Simulation summary

| compound | symmetry | case | functional | E_form [eV atom⁻¹] |
|---|---|---|---|---|
| MnCaF3 | Pm-3m, No. 221 | - | r²SCAN+U | -2.8 |
| HgTi2N2Cl4 | P21/c | - | DFT (r2SCAN) | -1.5 |
| TaOs2B6 | Cmcm | no spin | DFT (r2SCAN) | -0.4 |
| LiCoF4 | P21212 | - | r²SCAN+U | -2.5 |
| AuTlTe2 | P4/mbm, No. 127 | - | DFT (r2SCAN) | -0.2 |
| Be3K2Se4 | C222, No. 21 | - | DFT (PBE) | -0.9 |
| CoSc2Sb2 | Pn-3m, No. 224 | - | DFT (r2SCAN) | -0.7 |
| BiAs3Te6 | Cm, No. 8 | - | r²SCAN+rVV10 | 0.0 |
| Pd2AcNa | Fm-3m, No. 225 | - | DFT (r2SCAN) | -0.4 |
| Bi2Mn3Sr2O2 | I4/mmm, No. 139 | - | DFT (r2SCAN) | -1.4 |
| WHfNiO6 | P4_2nm, No. 102 | - | r²SCAN+U | -2.5 |
| Pd3K2S4 | Fmmm, No. 69 | - | DFT (r2SCAN) | -0.8 |
| V7Sc2O10 | P-1, No. 2 | - | r²SCAN+U | -2.6 |
| MnFe6NiN2 | Fm-3m | - | DFT (r2SCAN) | -0.1 |
| MnBO3 | C2/c | - | DFT (r2SCAN) | -2.3 |
| Cs3AgSe2 | Ibam | - | DFT (r2SCAN) | -1.0 |